Calculated properties

With optB86b-vdW, we obtain for a substitutional silicon impurity at the boron site in a sheet of B1 P1 (1 in 16) an EA of 4.80 eV.
Calculations on Al1 As1 Ga1 In2 P3 [Cm] with PET-OMat-S+D3(BJ) (machine-learned potential) yield an E$_{f}$ of -0.30 eV per atom.
With revPBE, we obtain for a (010)-oriented surface of Mn3 S2 Se1 [Immm] (4.9 Å film) a net magnetic moment μ of 2.05 μB per atom.
Calculations on a two-dimensional crystal of ordered W$_{0.5}$Mo$_{0.5}$Te$_{2}$ [Pmn2$_{1}$] (4 layers) with DFT-r2SCAN yield a DOS at E$_{F}$ of 0.189 states/eV per atom.
With PBE+SOC, we obtain for a (10$\bar{1}$0)-oriented surface of Pb1 S1 Se2 Sn2 [P$\bar{3}$m1] (14.5 Å film) (remark: doubtful: it includes the strain energy of another functional's geometry) a surface energy γ of 0.26 J/m².
Calculations on Nb1 O4 Y1 [P2/c] with DFT-PBEsol yield a lattice parameter a of 5.087 Å, a lattice parameter b of 5.389 Å, a cell parameter along the c axis of 5.278 Å, a theoretical density of 5.674 g/cm^3, a mean nearest-neighbor separation of 1.965 Å and a β (conventional cell) of 96.07 °. As measured, Nb1 O4 Y1 (C2/c) has a density of 5.52 g/cm³.
Calculations on neutral antisite scandium on the indium sublattice (site 2 of 2) in In2 N8 Sc5 Y1 [R3m] (48-atom cell, from the pure elements) with PET-OMat-S+D3(BJ) (machine-learned potential) yield a formation energy of -4.52 eV.
With DFT-PBEsol, we obtain for O1 S6 Se1 Zn8 [F$\bar{4}$3m] a m$_{e}$* of 0.15 mₑ.
With WC, we obtain for the (110) surface of gamma-TiAl [P4/mmm] (16.0 Å film) (remark: doubtful: it includes the strain energy of another functional's geometry) a surface energy γ of 1.80 J/m².
Calculations on C5 N1 Ti6 [C2/m] with DFT-r2SCAN yield an electronic density of states near the Fermi level (within about 0.4 eV) of 0.176 states/eV per atom.
With PET-OMAD-S (machine-learned potential), we obtain for Cd5SeTe4 [Cm] a volume per atom of 33.0 A^3/atom.
With HSE06@PBE, we obtain for a (010)-oriented surface of As1 Ga4 P1 Sb2 [Cm] (6.2 Å film) a computed energy gap of 0.58 eV.